DFT results

| compound | space group | system | theory | remark | heat of formation [eV per atom] |
|---|---|---|---|---|---|
| ZnCd5SeSTe4 | P3m1, no. 156 | 2 + 2 superlattice | r²SCAN | - | -0.61 |
| ScNbO4 | P2_12_12, no. 18 | - | SevenNet-0 (machine-learned potential) | - | -3.01 |
| CuAgP2N4 | I-4, no. 82 | 1 + 1 superlattice | DFT-LDA | doubtful: it includes the strain energy of another functional's geometry | -0.49 |
| Ba2PtCuBiSb | P-6m2, no. 187 | 1 + 1 superlattice | r²SCAN | - | -0.90 |
| MgNbFeCo | P4/mmm, no. 123 | 2 + 2 superlattice | GGA-PBEsol | - | -0.03 |
| ZnCN2 | R-3m | - | DFT-LDA | - | -0.23 |
| Ag2AlInSe4 | P21 | 2 + 2 superlattice | GGA-PBEsol | - | -0.40 |
| ordered FrZn0.5Cd0.5As | P-6m2, no. 187 | 1 + 1 superlattice | HSE | - | -0.41 |
| HfCuGa | P6_3/mmc, no. 194 | - | GGA-PBEsol | - | -0.41 |
| ordered KAlSe0.5S1.5 | Cm, no. 8 | - | GGA-PBEsol | - | -1.17 |
| CoPdSi2 | P2_1/m, no. 11 | 1 + 1 superlattice | SCAN | doubtful: it includes the strain energy of another functional's geometry | -0.53 |
| HfTiWAl2Ga | P2/m, no. 10 | 2 + 2 superlattice | rMS-RPBEl | - | -0.31 |
| Fe2SiSe | Cmcm | - | r²SCAN | - | 0.00 |
| WV2Re2Al | Pm, no. 6 | 2 + 2 superlattice | DFT-LDA | doubtful: it includes the strain energy of another functional's geometry | -0.02 |
| BaCu3Si | P4/nmm | - | MS-PBEl | doubtful: it includes the strain energy of another functional's geometry | -0.08 |
| Mn3Co | Pmmn, no. 59 | - | r²SCAN | - | 0.39 |